Crystal & Case & Theory & Remark & Result \\
\hline
glassy Si$_{0.4}$N$_{0.4}$O$_{0.2}$ & F replacing N, mean over sites, Fermi level at the valence band's top, against F2 molecules and N2 molecules & DFT-r2SCAN & the same calculation in HSE06 failed its lab check in oxides; a learned potential made the glass; a lower structure may be missing & E$_{form}$ for charge state +2 -2.64 eV; E$_{form}$ for charge state +1 -1.34 eV; E$_{form}$ for charge state 0 -0.50 eV \\
amorphous Si3N4 & interstitial Ca, mean over sites, Fermi level at the valence band's top, against fcc Ca & DFT-r2SCAN & the same calculation in HSE06 failed its lab check in oxides; a learned potential made the glass & E$_{form}$ for charge state 0 -0.36 eV \\
amorphous LaAlO3 & interstitial Au, mean over sites, Fermi level at the valence band's top, against fcc Au & DFT-r2SCAN & the same calculation in HSE06 failed its lab check; a learned potential made the glass & E$_{form}$ for charge state +3 0.74 eV; E$_{form}$ for charge state +2 1.06 eV; E$_{form}$ for charge state +1 1.23 eV; E$_{form}$ for charge state 0 3.82 eV; E$_{form}$ for charge state -1 5.59 eV \\